Computed values

MFM capacitor at V = 0 (film: Pca21 Hf0.5Zr0.5O2 (001), both electrodes: Mo (110)), 8 cation planes thick, ordered alloy, bcc Mo strained to fit the film, abrupt single-domain model, polarization counted from cubic fluorite, with W in place of the metal of the electrode's first plane at its top interface, polarized away from the top interface, at the interface that the polarization points toward by r²SCAN+rVV10 (remark: not checked against measurements) => areal density of contacts from the film's O to the electrode's Mo 11.4 per nm², shortest length of contacts from the film's O to the electrode's Mo 2.12 Å, mean length of contacts from the film's O to the electrode's Mo 2.18 Å, areal density of contacts from the film's Hf to the electrode's Mo 13.9 per nm², shortest length of contacts from the film's Hf to the electrode's Mo 2.80 Å, mean length of contacts from the film's Hf to the electrode's Mo 3.26 Å